Crystal & Symmetry & Method & Result \\
\hline
C₂₂H₂₉BO₄ & #1 & HSE & calculated minimum direct band gap 4.04 eV; calculated E_g (with SOC) 4.04 eV \\
RuTl₂Br₂F₄ & #2 & r2SCAN shifted to the HSE06 gap & RI at 589 nm (vibration direction 59° from b) 1.51; RI at 589 nm (18° from the c axis) 1.92; RI at 589 nm (vibration direction 33° from a) 2.17 \\
AgY₂Si₂ & #127 & r²SCAN & interband imaginary permittivity ε″ at 0.5 eV 31; interband imaginary permittivity ε″ at 0.75 eV 27; interband imaginary permittivity ε″ at 1 eV 22; interband imaginary permittivity ε″ at 1.25 eV 18; interband imaginary permittivity ε″ at 1.5 eV 14; interband imaginary permittivity ε″ at 2 eV 14 \\
PuPb₂RbO₆ & #146 & HSE & calculated E_g 2.31 eV \\
Ca2Cu4AgGe3 & P-4m2 & r²SCAN & ħω_p 4.94 eV; r.m.s. Fermi speed 6.73 ×10⁵ m/s; product of electrical resistivity ρ and carrier mean free path λ 14.2 ×10⁻¹⁶ Ω m²; plasma frequency along the direction where it is lowest 3.88 eV; highest plasma frequency ω_p in any direction 5.40 eV; ρ_0λ along the best axis 12.0 ×10⁻¹⁶ Ω m² \\
NpAm6O12 & R-3 & r²SCAN & conduction-band effective mass 2.90 mₑ \\
Rh₄BiGd₃O₁₄ & #166 & r²SCAN & ρλ product along the least favorable axis 78.7 ×10⁻¹⁶ Ω m²; degree of transport spin polarisation -7 % \\
Ir₂TiZrSr & #119 & r²SCAN & shear modulus G 28.4 GPa; modulus of elasticity in tension 79.0 GPa; Poisson's ratio (μ) 0.39; density 9.36 g/cm^3; bulk modulus −V(∂P/∂V) 121 GPa; A_U 1.4 \\